Simulation summary

TS1 of Si-N scission by H3PO4(aq) (silicon nitride modeled as the cluster Si(NHSiH3)2F-NHSiH3), 3 further explicit waters, etchant at 1 mol/L, associative path; at this point: Si-O forms | B3LYP-D4/C-PCM | Si–N distance to the leaving group 1.728 Å | absolute value of the imaginary frequency 32 cm^-1 | forming Si–O bond distance 2.796 Å | bond angle between the attacking and departing groups 84 °
first transition state in the aqueous cleavage of the Si-N bond of Si(NH2)3-N(SiH3)2 (a cluster model of silicon nitride) by HO2⁻ (keeping its O-O bond), 3 further explicit waters, etchant at 1 mol/L, associative path; at this point: Si-O forms | B3LYP-D4/C-PCM | Si–N distance to the leaving group 1.805 Å | absolute value of the imaginary frequency 117 cm^-1 | forming Si–O bond distance 2.357 Å | bond angle between the attacking and departing groups 175 °
second transition state in the aqueous cleavage of the Si-N bond of Si(OH)2-NH in the ring Si(OH)2NH(SiH2NH)2 (a cluster model of silicon nitride) by HF, 3 further explicit waters, etchant at 1 mol/L, associative path; at this point: Si-N breaks | B3LYP-D4/C-PCM | Si–N distance to the leaving group 2.453 Å | absolute value of the imaginary frequency 167 cm^-1
first transition state in the aqueous cleavage of the Si-N bond of Si(NH2)3-NHSiH3 (a cluster model of silicon nitride) by F⁻ with NH4⁺, 3 further explicit waters, etchant at 1 mol/L, its parts already together, associative path; at this point: Si-F forms | B3LYP-D4/C-PCM | Si–N distance to the leaving group 1.734 Å | absolute value of the imaginary frequency 133 cm^-1 | forming Si–F bond distance 2.351 Å | bond angle between the attacking and departing groups 79 °